Calculated properties

1. 312 MAX phase Ti3GeC2, temperature: 1600: PET-MAD thermal expansion anisotropy (α_max − α_min along the cell axes) from 300 K to 1600 K in MD with a universal potential 0.2 ×10⁻⁶ K⁻¹
2. AlCoSi (Pnma), temperature: 1600: PET-MAD thermal expansion anisotropy (α_max − α_min along the cell axes) from 300 K to 1600 K in MD with a universal potential 4.2 ×10⁻⁶ K⁻¹